First-principles data

HSE06+D3(BJ) gives an extra hydrogen atom in an interstitial position near the boundary between HfO2 (amorphous) and WS2 (monolayer) (0.4 Å into monolayer WS2 from interface 1, bonded to 1 O in charge state +1 and to 1 Hf in charge state -1) (remark: one site in one model; a metastable level; its depth differs with its charge; this method missed its lab check) a thermodynamic charge transition level ε(0/-1) relative to the valence band maximum of monolayer WS2 of 0.64 eV, a thermodynamic (0/-1) charge-state transition level below the CB minimum of single-layer WS2 of 1.43 eV, a (0/-1) charge transition level above the VBM of amorphous HfO2 of 1.89 eV and an E_CBM(a-HfO2) − ε(0/-1) of 3.66 eV.